DFT results

Within HISS, a Ga vacancy near the interface of HfO2 on GaAs(110) (5.0 Å into the GaAs from interface 2, the lower (110) face of GaAs against HfO2, at a site bonded to 4 As) (remark: one site in one model; the defect moves or rebonds away from this site; the same calculation in HSE06 missed its lab check) is found to have a (+3/+1) charge transition level above the VBM of GaAs of 0.15 eV and a (+1/-2) charge transition level above the VBM of GaAs of 0.63 eV. an O vacancy near the interface of Al2O3 on Ga-terminated GaAs(001) (0.1 Å into the amorphous Al2O3 from interface 2, the lower cation-terminated (001) face of GaAs against Al2O3, at a site bonded to 1 Al + 2 Ga) was studied in r2SCAN (remark: one site in one model; a lower structure may be missing; the same calculation in HSE06 missed its lab check), where its (+2/0) charge transition level above the VBM of GaAs equals 0.02 eV.